At the r²SCAN level, 33R-carborundum (#160) ((0001) plane strained biaxially by +3%) shows a total energy per atom referenced to zero strain of 33.77 meV/atom and an average in-plane stress (σxx + σyy)/2 (tensile > 0) of 16.43 GPa.